DFT results

| Compound | System | Theory | Remark | Result |
|---|---|---|---|---|
| Ni_Al at the 35.4° Σ27 (1 -4 1)/(-11 -4 5) asymmetric GB in NiAl (CsCl structure) | most favorable arrangement found at an antisite density of 7.66 nm⁻² | RPBE | not checked against measurements; may depend on the cell's size | mean E_seg per antisite atom (vs. substitutional site in bulk NiAl, negative = bound) -0.34 eV |
| substitutional Si on Al sites at the NiAl(110)/O-terminated α-quartz SiO2(0001) coincidence interface | solute occupying the most open Al site, one per 1.74 nm², surface cells matched 15:8, rotated by 30°, SiO2 strained 2.9% and 0.8% | DFT (r2SCAN) | not checked against measurements; an idealized interface, with no sites tried inside the SiO2; the partner has distorted | E_seg relative to a substitutional site in bulk NiAl (negative if bound) -0.45 eV |
| Si substituting for Ni at the coincidence interface of NiAl(110) with Ta-terminated WC-type TaN(0001) | one solute atom per 1.51 nm², matched at 13:20 surface cells, rotated by 16.1°, TaN strained by 1.5% and -0.6% | RPBE | not checked against measurements; an idealized interface, with no sites tried inside the TaN | solute segregation energy to the energetically preferred site from a substitutional site in bulk NiAl (negative if bound) -1.35 eV |
| Cl substituting for Al at the metastable form of the coincidence interface of NiAl(110) with N-terminated wurtzite AlN(000-1) | substituting on the most open Al site, one solute atom per 0.93 nm², matched at 8:11 surface cells, rotated by 12.4°, AlN strained by 3.7% and -2.7% | DFT (r2SCAN) | not checked against measurements; an idealized interface, with no sites tried inside the AlN; the clean interface may be only metastable | E_seg relative to a substitutional site in bulk NiAl (negative if bound) -2.44 eV |